We ran RPBE on Cr migration by the vacancy mechanism in hcp Ru in P63/mmc (path: the lowest for long-range travel, on Ru's site, paired with a vacancy of Ru) (remark: a rival form or path lies close; the same calculation in PBEsol missed its lab check) and found that its minimum eigenvalue of ΔP_ij = P_ij(saddle) − ⟨P_ij(ground state)⟩, averaged over orientations, P being the elastic dipole tensor (positive for expansion) is 0.9 eV, its ΔP_2 (ΔP_1 ≤ ΔP_2 ≤ ΔP_3), principal values of the saddle-point elastic dipole minus the orientation-averaged ground-state dipole, positive = expansive is 1.4 eV and its largest eigenvalue of ΔP_ij = P_ij(saddle) − ⟨P_ij(ground state)⟩ averaged over orientations (positive for lattice expansion) is 10.6 eV.

When a gain peak (mostly the C-O stretch of CO bonded to Mo; the 3rd highest in wavenumber of 4 such) in the infrared difference spectrum (after less before, reacting groups only, field normal to the surface, 20 cm-1 line width) of the step Mo(CO)6 → Mo(CO)5* + CO on α-cristobalite SiO2(101) with 4.9 single silanols per nm² (1.6 nm² cell) is calculated with r²SCAN+rVV10 (remark: such values missed their lab check in r2SCAN+rVV10; the product may have lower forms), the harmonic frequency ω is 2001 1/cm.

When a carbon divacancy (V_C–V_C) in 4H-silicon carbide (4H polytype, charge +2, on the C site with 4 Si at 1.89 Å and the C site with 4 Si at 1.88 to 1.90 Å, atom: C with 4 Si at 1.84 to 1.91 Å, 3.1 Å from the defect) is calculated with PBEsol ΔSCF on r²SCAN geometries (remark: such values missed their lab check), the C 1s core-level shift relative to the same site in the perfect crystal is 0.98 eV and the C 1s XPS chemical shift vs. the mean of all carbon sites in the defect-free crystal is 0.95 eV.

We ran HSE06 on r²SCAN+rVV10 geometries on polar orthorhombic (Pca21) ZrO2 with Al on 6.25% of the cation sites and F on 3.12% of the anion sites (stress-free, one quasi-random Zr30Al2O62F2 cell, lowest unconstrained path found for polarization reversal in 32 formula units) and found that its theoretical band gap E_g (at the transition state) is 5.54 eV.

When cleavage along a (111) plane doped with Sn at Si sites in Si (silicon) in Fd-3m (tin sheet concentration 1.95/nm², equivalent to 1 in every 4 primitive planar cells, neutral supercell, split at an interlayer distance of 2.36 Å) is calculated with r²SCAN (remark: not checked against measurements; may depend on the slab's thickness; less certain, as the guest may lift the face's reconstruction), the change in relaxed cleavage energy per tin atom (energy of segregation from the crystal to the cleaved surface, negative means embrittlement) is -0.78 eV, the relative change in relaxed cleavage energy compared with the pristine crystal is -8.0 % and the relaxed work of separation W_sep (both surfaces combined) is 2.79 J m-2.

When amorphous In2O3 with an O vacancy (E_F = E_C, 21 sampled sites capable of trapping electrons) is calculated with HSE06 (remark: a learned potential made the glass; not checked against measurements), the sites stable in the +2 charge state, as a share of all sites is 100 %.

When a rutile TiO2 supercell (8 formula units) with 1 La substituting for Ti and 1 Cl for O (most stable configuration found, fully relaxed cell, orthorhombic Imm2, parent rutile axes with a ≤ b, monodomain, constant strain, T = 0 K) is calculated with LDA (remark: the same calculation in r2SCAN+rVV10 missed its lab check; the cell is polar, so this may be a frozen ferroelectric's response; undoped rutile TiO2 comes out much too soft), the dielectric constant along b between fields of ±1 MV/cm is 50.3, the induced dielectric polarization P_ind (E ∥ b, 1 MV/cm) is 4.37 μC cm⁻² and the volumetric capacitive energy density at 1 MV cm⁻¹ along b is 2.13 J/cm³.

When CO2 adsorbed on Si-terminated Mo5Si3(110) is calculated with rev-vdW-DF2, the ΔZPE of adsorption is 0 eV, the net charge of the adsorbed species by Bader analysis is -1.28 e, the work function shift on adsorption at 1 adsorbate per 1.01 nm² is 0.47 eV and the highest harmonic vibrational frequency of the adsorbate is 1734 1/cm.

When the gas-phase dissociative electron attachment e⁻ + ZnEt(CF3) → ZnEt + CF3⁻ is calculated with ωB97M-V//ωB97X-D3(BJ) (remark: not checked against measurements), the thermochemical threshold at 0 K is 1.40 eV.

We ran GGA-PBEsol on wurtzite Al0.67Sc0.33N with Mg on 8.33% of the cation sites and Ti on 8.33% of the cation sites (stress-free, one quasi-random Al24Sc16Ti4Mg4N48 cell) and found that its longitudinal acoustic velocity along c (open circuit) is 7.60 km/s.

When interstitial sodium (Na_i) in zinc-blende boron arsenide (q = +1, no scattering by free electrons or holes) is calculated with HSE06 (partly with r²SCAN force constants) + T-matrix and Boltzmann transport (remark: the same calculation in r2SCAN missed its lab check on dopants that give free carriers), the phonon thermal conductivity at 300 K and a defect density of 1 × 10¹⁷ cm⁻³ is 1580 W/(m K), the 300 K lattice thermal conductivity at a defect density of 1E18 cm-3 is 1300 W/(m K), the κ_L at 300 K with 1 × 10¹⁹ defects/cm³ is 585 W/(m K), the lattice thermal conductivity at 300 K for a defect concentration of 1 × 10²⁰ cm⁻³ is 187 W/(m K) and the phonon thermal conductivity at 300 K and a defect density of 1 × 10²¹ cm⁻³ is 77.6 W/(m K).

When an O atom (in ClMoO2; bonded to Mo) of reacted MoO2Cl2 (split into ClMoO2 (on Ga and O) and Cl (on Zn)) on bare amorphous InGaZnO4 (coverage 0.86 per nm²) is calculated with r²SCAN ΔSCF on r²SCAN+rVV10 geometries (remark: not checked against measurements; one small patch, and a learned potential made the glass; other products may be lower; less sure, as electrons probably drifted into a level that the hole pulls down), the E_B(O 1s) − E_B(O 1s, O bonded to Mo in MoO2Cl2 gas) is -0.65 eV and the O 1s BE shift due to final-state effects, referenced to O bound to Mo in MoO2Cl2 vapor is -1.31 eV.

We ran ωB97M-V//r²SCAN+rVV10 on the reaction O-H* + butanal → O-(butanal·H)* on beta-Si3N4 (0001) with 6.0 OH and 6.0 NH groups per nm² (1.50 nm² of surface per supercell) (remark: r2SCAN+rVV10 missed its lab check on barriers; an unconfirmed saddle; the slab has a lower form) and found that its E_a from the adsorbed state is 0.88 eV and its E_TS − E(separated reactants) is 0.08 eV.

We ran rev-vdW-DF2 on r²SCAN+rVV10 geometries on the reaction Si-H + NH3 → Si-NH2 + H2 of one molecule with one Si-H bond in SiN:H (amorphous, H content 20 at.%, model Si44N62H26) (one bond (1.48 Å) selected as representative, nearest neighbors of the attacked Si: H 1.48 Å, N 1.73 Å, N 1.74 Å, N 1.81 Å, leaving H bonded to 1 Si) (remark: not checked against measurements; the glass is a bond-switching model; includes a lasting rearrangement of the glass) and found that its pre-reactive complex energy relative to the separated reactants (free molecule and empty glass) is -0.08 eV.

When gaseous Ta(NtBu)Cl (name: (tert-butylimido)chlorotantalum) is calculated with ωB97M-V//ωB97X-D3(BJ) (remark: spin-contaminated), the change in cation energy upon geometry optimization from the neutral structure is -0.22 eV and the energy change on structural relaxation of the anion after vertical electron attachment is -0.38 eV.

When a random distribution of osmium vacancies in OsSi (osmium monosilicide) in Pm-3m (mean over directions with stationary atoms, defect-to-lattice-site ratio 6.1:100, or 12% of the osmium positions) is calculated with LDA + Kubo-Greenwood on PBEsol geometries (remark: not checked against measurements; spin-orbit coupling, which is left out, would probably raise it), the residual (zero-temperature) resistivity is 33.5 μΩ-cm and the specific residual resistivity of the defects ρ_0/c is 5.5 μΩ cm per % of sites.